crystal, symmetry, case, functional, remark, result
SiH3CH2CHCH2(ads) → SiH2CH2CHCH2(ads) + H(ads) on Si-terminated CoSi2(111), -, -, harmonic transition-state theory on rev-vdW-DF2, this method missed its lab check on barriers, log10 of the forward rate constant in s⁻¹ at 200 °C 7.1; log10 of the forward rate constant in s⁻¹ at 300 °C 7.9; log10 of the forward rate constant in s⁻¹ at 400 °C 8.5; log10 of the reverse reaction rate per site in s⁻¹ at unit coverages and 300 °C -0.1; log10 of the reactive sticking coefficient at 300 °C -4.3
gas-phase reaction B(CH2Ph)Cl2 → BCl2 + CH2Ph, -, -, ωB97M(2)//PBE0-D3(BJ), not checked against measurements, bond-breaking enthalpy at 298 K 392.9 kJ/mol
amorphous SiCN:H dielectric whose H atomic fraction is 21% (represented by Si46N32C26H28), -, "reaction Si-H + H2O → Si-OH + H2 of one molecule with one Si-H bond, at one 1.48 Å bond picked as typical, with the attacked Si bonded to 1 H, 1 N and 2 C, and the leaving H to 1 Si", r²SCAN+rVV10, not checked against measurements; the glass is a bond-switching model; this glass's gap and easiest reactions may be those of defects, energy of the unreacted molecule adjacent to the bond vs. the isolated molecule and guest-free glass -0.51 eV
clean tungsten (110) surface, -, "reaction triazole → C2H2N3* + H* (by N-H scission; triazole = 1,2,4-triazole), 1.13 nm² cell", r²SCAN+rVV10, this method missed its lab check on barriers, ΔE‡ (from the adsorbed state) 1.23 eV; saddle-point energy relative to the isolated reactants -1.34 eV
gaseous MoO(OMe)2, -, name: dimethoxooxomolybdenum, ωB97M-V//ωB97X-D3(BJ), a ground state's spin is unsure, singlet–triplet electronic energy gap (E_T − E_S) 0.09 eV
MeCHO adsorbed on amorphous SiO2 with 4.1 F per nm², -, "coverage 0.69 per nm², reacted: its O on 1 Si, 1 of its C on 1 O, inserted into a surface bond, and in the surface 1 Si-O bond opened", ωB97M-V//r²SCAN+rVV10, "not checked against measurements; one small patch, and a learned potential made the glass; the surface is metastable, as it has a lower form; other products may be lower", energy change on reactive adsorption of the gas-phase molecule (negative if exothermic) -1.11 eV
the reaction cyclo[CH2CHCHCHCHCH]* → C6H6* + H* on Mo(110), -, -, harmonic transition-state theory on rev-vdW-DF2, this method missed its lab check on barriers, log10 of the forward rate constant in s⁻¹ at 200 °C 12.9; log10 of the forward rate constant in s⁻¹ at 300 °C 13.0; log10 of the forward rate constant in s⁻¹ at 400 °C 13.0; log10 of the reverse reaction rate per site in s⁻¹ at unit coverages and 300 °C 4.5
reactant complex of the gas-phase oxidative addition MoCp2 + SiH2Cl2 → Mo(SiH2Cl)Cp2Cl, -, triplet, ωB97X-D3(BJ), -, entropy relative to the separated reactants at 298 K and 1 bar -143.2 J/(mol K); Hirshfeld fragment charge (first reactant) -0.02 e; fragment spin population of reactant 1 1.98
gas-phase dissociation GeMe3(NCO)⁻ → GeMe2(NCO) + CH3⁻, -, -, ωB97M-V//ωB97X-D3(BJ), not checked against measurements; the ion is at best metastable; a dipole-bound anion wouldn't show in this basis, ΔE_diss(0 K) 2.63 eV
"β-Si3N4(0001) with 6.0 OH and 6.0 NH per nm², carrying the product of Ru(dmbd)(CO)3 → Ru(dmbd)(CO)2* + CO", -, "reaction Ru(dmbd)(CO)2* + H2 → Ru(dmbd)(CO)(H2)* + CO, 1.50 nm² cell", r²SCAN+rVV10, the reference surface relaxed to a lower form; the slab has a lower form, final-state (FS) bond length of the new Ru–H bond 1.74 Å
"F2 adsorbed on hydroxylated hexagonal La2O3(0001), with 10.0 OH per nm²", -, "coverage 0.83 per nm², reacted: split into 2 × F (on La), 1 F-F bond opened", rev-vdW-DF2//r²SCAN+rVV10, "not checked against measurements; one of several forms of this termination; the surface is metastable, as it has a lower form", energy change on reactive adsorption of the gas-phase molecule (negative if exothermic) -5.63 eV
gas-phase electron-impact dissociative ionization SeOCl2 + e⁻ → Cl⁺ + SeOCl + 2e⁻, -, -, ωB97M-V//ωB97X-D3(BJ), not checked against measurements, thermodynamic energy threshold E_thr at 0 K 15.13 eV
chd adsorbed on Si-terminated Mo5Si3(110), -, "chd: 1,3-cyclohexadiene", detailed balance with unit sticking on optB88-vdW//rev-vdW-DF2, the same calculation in rev-vdW-DF2 missed its lab check on binding energies, log10 k_des(200 °C) in s⁻¹ 0.3; log10 k_des(300 °C) in s⁻¹ 3.5; log10 k_des(400 °C) in s⁻¹ 5.7
Si_Rh at the Σ3 (112)[1-10] STGB in CsCl-type RhAl, -, one solute atom per 0.87 nm², DFT (PBEsol), not checked against measurements, energy change on moving the solute from a substitutional site in bulk RhAl to the most stable segregation site -1.24 eV
ordered Hf0.5Zr0.5O2, Pc, "C_O-N_O pair, an ordered alloy, in its lowest form at each charge", hybrid DFT (HSE06), its two charges lie on unlike sites or axes; not checked against measurements, "thermodynamic transition level ε(+3/+1) relative to the valence band maximum at a hydrostatic volumetric strain of -1.5% 2.927 eV; thermodynamic transition level ε(+3/+1) relative to the valence band maximum at a hydrostatic volumetric strain of +1.5% 2.976 eV; (+3/+1) charge transition level above the VBM at -2% biaxial strain in the (001) plane 3.164 eV; (+3/+1) charge transition level above the VBM at +2% biaxial strain in the (001) plane 2.767 eV; defect level E(+3/+1) − E_v, uniaxially stressed along [100] to -1% strain 2.954 eV; defect level E(+3/+1) − E_v, uniaxially stressed along [100] to +1% strain 2.945 eV"
BCl3 + HN(CH3)2 → BCl2N(CH3)2 + HCl protolysis transition state in the gas phase, -, singlet path, ωB97X-D3(BJ), -, abs(ν_imag) 534 cm-1; Hirshfeld fragment charge (first reactant) -0.31 e
amorphous-phase InGaZnO4, -, "Zn atom (bonded to 4 O at 1.93 to 2.07 Å), defect-free, quenched sample 6", r²SCAN with semicore states, such values missed their lab check; a learned potential made the glass, ⁶⁷Zn quadrupolar coupling constant C_Q 20.1 MHz
an isolated pair of neutral H and W atoms, -, "lowest electronic state found, relative to the separate atoms", scalar-relativistic Hartree-Fock, not checked against measurements, pair potential V(r) at r = 0.07 Å 8086.9 eV; pair potential V(r) at r = 0.1 Å 4608.4 eV; pair potential V(r) at r = 0.125 Å 3158.9 eV; pair potential V(r) at r = 0.15 Å 2266.4 eV; pair potential V(r) at r = 0.2 Å 1262.3 eV; pair potential V(r) at r = 0.25 Å 764.5 eV
cyclo[CCCH(O)CHCH]* + * → cyclo[CCCCH(O)CH]* + H* over Ru(10-15), -, -, RPBE//rev-vdW-DF2, not checked against measurements, ΔE of reaction with adsorbates at infinite separation 0.10 eV
surface reaction H2(ad) → 2 H(ad) on Rh(111) with coadsorbed CO (9.9 nm⁻²), -, 1.01 nm² cell, rev-vdW-DF2, -, H–H separation in the transition state of the bond undergoing scission 1.14 Å; magnitude of the imaginary frequency at the transition state in the rigid-slab approximation 741 cm-1; net Bader charge of the adsorbate at the transition state 0.04 e; ΔE_ZPE‡ for the forward reaction -0.08 eV
perovskite SrTiO3 with 2 Y for Sr and 2 Al for Ti in 8 formula units, -, "one quasi-random cell, stress-free, space group P1, pseudocubic axes a ≤ b ≤ c", DFT (LDA), not checked against measurements; omits the quantum motion that keeps real SrTiO3 non-polar; includes local shifts around the defects, mean Ti polar displacement ⟨u_a⟩ 0.012 Å; mean Ti polar displacement ⟨u_b⟩ 0.047 Å; site-averaged Ti polar displacement δ_c 0.028 Å
amorphous indium zinc oxide (In:Zn = 1:1 in atomic ratio) with interstitial oxygen, -, "at a site where it rests at charge 0 as a peroxide ion, with O bonded to Zn at 1.99 Å, Zn at 2.16 Å, In at 2.21 Å, and O bonded to Zn at 2.12 Å, Zn at 2.19 Å, In at 2.30 Å, Fermi level at the conduction band minimum, against ½O2", hybrid DFT (HSE06), "a learned potential made the glass; not checked against measurements, and a related check on crystals missed; a single hole may be bound too weakly; one site in one model", defect formation energy E^f[X^q] for q = -1 0.70 eV
the aqueous oxidation of the Si-Si bond of Si(SiH3)2(OH)-SiH3 (a cluster model of silicon) by H2O2, -, "2 further explicit waters, etchant at 1 mol/L, an alternative to the lowest path found, one-step oxidation", PBE0-D3(BJ)/SMD//B3LYP-D4, this method missed its lab check, "overall free-energy barrier ΔG‡ (25 °C, largest climb from the reactants or any earlier minimum) 99.1 kJ/mol"
Ni(CH3N(CH3)CH2C(CH3)O)(dmap) adsorbed on Ni-terminated δ-Ni2Si(100) (axes b < a < c), -, dmap: 1-dimethylamino-2-propoxide, rev-vdW-DF2, -, total net Bader charge summed over the adsorbate atoms -0.73 e; work function change upon adsorption at one adsorbate per 1.57 nm² -1.44 eV; highest harmonic wavenumber of the adsorbate 3084 cm-1
diamond cubic Si, -, "point defect Ti_i, in the lowest form on its migration path", hybrid DFT (HSE06), the same calculation in r2SCAN missed its lab check, "elastic dipole P at charge +1, Fermi level at the valence band maximum, with P_ij = P δ_ij (positive for expansion of the host) 5.4 eV"
TiN, Fm-3m, "H at a vacancy trap on the N sublattice, H next to 6 Ti, including the vacancy's formation, H taken from H2 gas, removed N referred to the pure element", RPBE on rescaled r²SCAN geometries, not checked against measurements, solution energy without ZPE correction 1.91 eV; ZPE-corrected solution energy (ZPE from r2SCAN) 1.93 eV
clean (111) surface of silver, -, "etch step HCl(g) → Cl (on 3 Ag) + H (on 3 Ag) (HCl breaking its H-Cl bond), 1.15 nm² cell", r²SCAN+rVV10, not checked against measurements, E_ads before reaction (negative = bound) -0.24 eV; reaction energy from the separated reactants to the product -0.93 eV
amorphous Ga-Zn oxide (Ga:Zn = 1:1), -, "O atom (bonded to 2 Ga and 1 Zn; 3.92 Å from the defect) at interstitial H (charge -1; as a hydroxyl; nearest metals Zn at 2.3 Å, Ga at 2.3 Å, Ga at 2.5 Å, Ga at 3.2 Å and Zn at 3.3 Å)", LAK on r²SCAN geometries, "such values missed their lab check; a learned potential made the glass; it may ionize in a larger cell; metals trap two of the electrons, and in HSE06 such forms are almost never as stable as charge +1; includes a lasting rearrangement of the glass; the sign means little, as η is near 1", ¹⁷O quadrupole coupling C_Q (eQV_zz/h) -4.62 MHz
the gas-phase reaction RhF3 + NH3 → RhF2(NH2) + HF, -, -, PBE0-D3(BJ)//ωB97M-V, not checked against measurements; the saddle lies below the separated products; the reactants first form a complex; the barrier from the reactants' complex may be much higher, "ΔH‡ (298 K), one step, relative to separated reactants -65.8 kJ/mol"
CuAu-ordered Ga0.5Al0.5As, P-4m2, "point defect B_i, an ordered alloy", DD-RSH-CAM, a lower state may be missing; this method missed its lab check, (+1/-1) charge transition level above the VBM 1.35 eV; (+1/-1) charge transition level below the CBM 0.68 eV
Li2AuGa, F-43m, "(111) top surface, current along [10-1], single crystal with fully diffuse surfaces", r²SCAN + a Boltzmann size-effect model, not checked against measurements; its bulk resistivity comes from a calculation that missed its lab check, "ρ(295 K) of a square wire, w = h = 5 nm 26.6 micro-ohm cm; ρ(295 K) of a square wire, w = h = 10 nm 17.3 micro-ohm cm; ρ(295 K) of a square wire, w = h = 20 nm 12.7 micro-ohm cm"
oxygen vacancy in amorphous indium–gallium–zinc oxide (In:Ga:Zn atomic ratio 3:1:2), -, "Fermi level at the conduction band minimum, against ½O2", DD-PBE0, a learned potential made the glass; not checked against measurements, "SD over samples of the formation energy at the ground-state site, q = +2 0.28 eV; SD over samples of the formation energy at the ground-state site, q = 0 0.27 eV"